Computed values

Bi2Pd (Fm-3m), neutral Bi vacancy, 24-atom cell, Pd-rich by r2SCAN meta-GGA (remark: doubtful) → defect formation energy 0.8 eV
delafossite YCuO2 (R-3m), Lu substituting for Y, 1 in 7 by r2SCAN meta-GGA → lattice parameter a 3.517 Å, unit cell dimension c 17.07 Å, average distance from the dopant site to its 6 nearest neighbors 2.245 Å, volumetric strain based on volume per atom -0.682 %
cubic In1 Y2 Zn1 (#225), (110) slab, 7.7 Å thick by r2SCAN meta-GGA → γ_surf 1.1 J/m^2
orthorhombic As1 Fe2 Nb1 P1 Zr1 (#31) by MS0 → computed VBM–CBM gap 0.0 eV